At the harmonic transition-state theory on optB88-vdW//rev-vdW-DF2 level, the reaction Mo((CH3)3CN)2(N(CH3)2)* → Mo((CH3)3CN)2* + N(CH3)2* on Si-terminated tetragonal MoSi2(112) (remark: the same calculation in rev-vdW-DF2 missed its lab check on barriers; the barrier may be too low, as DFT didn't follow the whole path) shows a log10 k_fwd (s⁻¹) at 200 °C of 9.9, a log10 k_fwd (s⁻¹) at 300 °C of 10.6, a log10 k_fwd (s⁻¹) at 400 °C of 11.0 and a log10 kb (s⁻¹ per site, unit coverages) at 300 °C of 3.6.
According to r2SCAN, a Zn atom (bonded to 4 O; 3.05 Å from the defect) at interstitial H (charge -1; as a hydroxyl; nearest metals Zn at 2.5 Å, In at 2.6 Å, Zn at 2.6 Å, In at 3.0 Å and Zn at 3.0 Å) in low-density amorphous InGaZnO₄ (4.75 g/cm³) (remark: not checked against measurements; a learned potential made the glass; it may ionize in a larger cell; metals trap two of the electrons, and in HSE06 such forms are almost never as stable as charge +1; without the cell's charged background, about 0.2 eV higher per unit of positive charge; with the core hole its sign may differ) has an initial-state ΔBE(Zn 1s) vs. the Zn mean in the defect-free film of 0.27 eV and a Zn 1s binding energy shift in the initial-state approximation, relative to the same atom without the defect of 0.47 eV.
According to HSE06, isolated F adatom on an unsupported GaTe monolayer (remark: the same atoms are lower as another defect; not checked against measurements) has a binding energy of the free neutral atom to the sheet (positive if bound) of 2.28 eV.
According to r2SCAN+rVV10, one Kr atom in non-crystalline Si₃N₄ (most stable site in a single supercell, center 2.24 Å from the nearest unperturbed host atom, shortest guest–host distance d(Kr–N) = 2.58 Å, static) (remark: a learned potential made the glass) has a highest harmonic normal-mode frequency of the gas species with the glass network fixed of 230 cm^-1, a rigid-host harmonic frequency ω of guest mode 2 (in descending order of frequency) of 180 cm^-1 and a 3rd highest harmonic frequency of the guest (host atoms fixed) of 130 cm^-1.
According to r2SCAN+rVV10, monolayer GeS in the SnS structure (at +2% strain along the armchair axis with the other axis held, uniform polarization reversal at fixed lattice, s is the path length over all atoms) (remark: not checked against measurements) has a metal off-centering along the armchair direction at s = 0.24 Å of 0.61 angstrom, a metal off-centering along the armchair direction at s = 0.43 Å of 0.49 angstrom, a metal off-centering along the armchair direction at s = 0.74 Å of 0.27 angstrom, a metal off-centering along the armchair direction at s = 1.26 Å of 0.01 angstrom and a metal off-centering along the armchair direction at s = 1.58 Å of 0.00 angstrom.
According to HSE06 on r2SCAN+rVV10 geometries, aluminum replacing zirconium paired with a vacancy of oxygen at the 180-degree domain wall on (010) in polar orthorhombic (Pca21) ZrO₂ (Pbca-like wall with tetragonal mode reversed and polar layers in registry, q = +1, defect pair at (0, 0, 0) and (-0.25, -0.25, 0.25) in the nonpolar parent cell, 3-fold coordinated O site, one pair per 54 Å² of wall) (remark: not checked against measurements; uncorrected for its images' field, which can attract the wall) has an energy of attraction between the defect and the domain wall (negative if they repel) of 0.044 eV and an absolute energy difference between the two domains of 0.000 eV.
At the r2SCAN on r2SCAN+rVV10 geometries level, a C atom (in C7H6O; bonded to 3 C) of reacted benzaldehyde (turned into C8H9O (with CH3 from the slab, on Si)) on α-cristobalite SiO₂(101) slab terminated by 2.4 Me3SiO and 2.4 OH groups per nm² of surface (areal coverage of 0.61 per square nanometer) (remark: one of several forms of this termination; other products may be lower) shows a Bader charge on C in the ground state of -0.13 e, a Bader charge of C with the core hole (hole charge included) of -1.22 e and a Bader electron gain ΔN of the adsorbate in response to core ionization (overestimates the transferred charge) of 0.20.
According to B2GP-PLYP-D3(BJ)//ωB97X-D3(BJ), the gas-phase dissociative electron attachment e⁻ + ReO3Me → ReO2Me⁻ + O (remark: not checked against measurements) has a 0 K thermochemical threshold energy of 4.78 eV.
At the r2SCAN level, the (111) CTB in InP (No. 216) (rotation-type twin, biaxially compressed by 2% in the fault plane) (remark: not checked against measurements) shows a planar fault energy of 5.7 mJ/m².
According to DD-r2SCAN, substitutional S on the N site in GaN (ground-state configuration in each charge state) (remark: not checked against measurements) has a relaxation volume ΔV_rel of the +1 charge state, Fermi energy at the valence band edge of 12.6 Å^3, a defect relaxation volume in charge state +1 at EF = E_CBM of 18.7 Å^3, a change in formation energy per unit tensile biaxial strain in the (001) plane for charge state +1 with the Fermi level at the valence band maximum of -273 meV/% and a dE_f/dε (uniaxial stress ∥ [100], tensile ε > 0, q = +1, EF = E_VBM) of -92 meV/%.
According to PBEsol, adsorbed Cl* on the (0001) facet of Ru (No. 194) (stepped (011̄9), unreconstructed, step type: A (close-packed, square microfacet), step sequence: alternating A/B, avg. terrace width: 10.5 Å, Cl line density: 1 per 8.1 Å of step, Cl site: step, bonded neighbors: 2 Ru (step edge)) (remark: not checked against measurements) has a relative energy ΔE with respect to the most favorable terrace site of -0.25 eV.
At the PBEsol level, Pd₃In (No. 221) shows a lattice parameter along the a axis of 3.9699 angstrom.
According to transition-state theory on rev-vdW-DF2//r2SCAN+rVV10, tricarbonyl(trimethylenemethane)ruthenium adsorbed on TiN(111) with a full monolayer of O at the next-layer N lattice sites and 1/3 ML H bonded to O (surface cell area 0.93 nm², p = 10 Pa) (remark: not checked against measurements) has a log10 θeq of the intact molecule at 250 °C, neglecting reactions of -8.3.
At the optB88-vdW//rev-vdW-DF2 level, the reaction Ru(dmbd)(CO)2* → Ru(dmbd)(CO)* + CO* on Al-terminated RuAl(100) (dmbd: 2,3-dimethylbutadiene) (remark: the same calculation in rev-vdW-DF2 missed its lab check) shows a transition-state energy relative to the adsorbed reactant of 0.61 eV.
According to rev-vdW-DF2, SiClI(a) → SiI(a) + Cl(a) on the Si-terminated (111) face of CoSi₂ has a stretched Cl-Si bond length in the TS geometry (bond breaking) of 2.68 angstrom, an abs(ν_imag) at the TS, rigid slab of 111 cm^-1, a net QTAIM charge on the adsorbate in the transition state of -0.39 e and a change in forward activation energy on including zero-point energy of -0.02 eV.
At the rev-vdW-DF2//r2SCAN+rVV10 level, the reaction GeH4 → GeH3* + H* on a-HfO₂ (6.7 OH/nm²) (1.19 nm² of surface per supercell) (remark: not checked against measurements; one patch of a glass that a learned potential made; the product is barely a minimum) shows an adsorbed-product state energy with respect to the isolated reactants of 1.12 eV.
At the ωB97M-V/C-PCM//B3LYP-D4 level, Ge-Si bond breaking by F⁻(aq) in SiGe modeled as a Ge(SiH₃)(OH)₂-SiH₃ cluster (1 further explicit water, etchant at 1 mol/L, associative path) (remark: this method missed its lab check; with so few waters the separated reactants lie too high, so the etchant seems too reactive; ωB97M-V's barriers for Ge and SiGe are far above those from measured etch rates) shows a largest free energy barrier at 25 °C measured from the reactants or any preceding minimum of 86.2 kJ/mol and a decadic logarithm of the Eyring–Polanyi rate per bond in s⁻¹ at 25 °C with etchant at 1 mol dm⁻³ of -2.3.
At the r2SCAN level, an H atom (neighbours Ga at 1.64 Å (which has 3 O), Zn at 1.86 Å (4 O); nearest O at 2.81 and 2.87 Å) at an O vacancy holding one H (charge +1; as H on metal; the missing O was bonded to 1 In, 1 Ga and 1 Zn; nearest metals Ga at 1.7 Å, Zn at 1.9 Å, In at 2.9 Å, Zn at 3.5 Å and Ga at 3.5 Å) in amorphous In-Ga-Zn oxide (In:Ga:Zn = 1:2:1) (remark: such values missed their lab check, which had only other elements; a learned potential made the glass; includes a lasting rearrangement of the glass) shows a ²H quadrupolar coupling constant (C_Q) of 0.082 MHz and a quadrupole asymmetry parameter η of 0.03.
At the r2SCAN level, substitutional Mg on the Sn site in rutile SnO₂ (defect charge of -2) shows a smallest eigenvalue of the on-site force-constant matrix of Mg of 8.0 eV/Å², an on-site force constant of Mg along the intermediate principal axis of 9.3 eV/Å² and a Mg self-force constant along the stiffest principal axis of 12.9 eV/Å².
According to PBE0-D3(BJ)/SMD//B3LYP-D4 with no outer waters, the aqueous equilibrium [Au(SO3)(H2O)]⁻ + SO3²⁻ ⇌ [Au(SO3)2]³⁻ + H2O (ligand, in any protonation state: sulfite) (remark: the same calculation in ωB97M-V/SMD missed its lab check; the method's mean absolute error on like measurements is 8.8 log units) has a binding constant expressed as log10 K at 25 °C of 17.8.
According to HSE06 on r2SCAN geometries, the 14 Zn atoms in amorphous indium gallium zinc oxide with an atomic ratio of In:Ga:Zn = 2:2:1 (undefected host, quenched structure no. 6) (remark: such values missed their lab check; a learned potential made the glass) has a mean absolute ⁶⁷Zn NQCC (C_Q) over all Zn nuclei of 21.0 MHz, a mean absolute ⁶⁷Zn quadrupolar coupling constant C_Q over the 8 sites coordinated by 4 O atoms of 20.5 MHz and a mean absolute ⁶⁷Zn quadrupolar coupling constant C_Q over the 5 sites coordinated by 5 O atoms of 22.8 MHz.
According to HSE06 (partly with r2SCAN force constants) + T-matrix and Boltzmann transport, As on P's site in zinc-blende BP (F-43m) (neutral, 1e20 defects/cm³) (remark: the same calculation in r2SCAN missed its lab check) has a phonon thermal conductivity at 200 K of 360 W/m·K, a phonon thermal conductivity at 400 K of 164 W/m·K and a phonon thermal conductivity at 600 K of 114 W/m·K.
At the ωB97M-V//ωB97X-D3(BJ) level, the gas-phase dissociation AlCl(SMe)⁺ → Al(SMe) + Cl⁺ (remark: not checked against measurements) shows a dissociation energy D_0 of 9.05 eV.
At the r2SCAN level, Sc substituting for Al at the coincidence interface of Al3Sc(111) with Si-terminated 3C-SiC(111) (SiC strained 4.1% and 4.1% to fit a 4:13 surface-cell match at 13.9°, antisite density one per 1.16 nm²) (remark: not checked against measurements; an idealized interface, with no sites tried inside the SiC; the conductor would break within itself first) shows a surface segregation energy of an antisite defect in bulk Al₃Sc to the Al₃Sc fracture surface, negative if bound of -0.66 eV.